Simulation summary

- the reaction Co(CH2CHCH2)(CO)3* → Co(CO)3* + CH2CHCH2* on Co(0001): rev-vdW-DF2 (remark: it probably has a faster way to split) cobalt-carbon distance in the activated complex (bond being broken) 2.49 Å, ν_imag of the transition state (magnitude, slab frozen) 22 cm-1, net atomic Bader charges summed over the adsorbate in the transition state -1.14 e, ZPE correction to Ea,fwd -0.06 eV
- reaction Co(CO)4* → Co(CO)3* + CO* on the Al/Co termination of CoAl(110) precovered by C2H5 at 3.3 per nm², slab area 0.91 × 10⁻¹⁴ cm² per cell: rev-vdW-DF2 (remark: the barrier may be too high, as the path starts above the reactants' lowest state) cobalt-carbon distance in the activated complex (bond being broken) 2.77 Å, ν_imag of the transition state (magnitude, slab frozen) 23 cm-1, net atomic Bader charges summed over the adsorbate in the transition state -1.56 e, ZPE correction to Ea,fwd -0.01 eV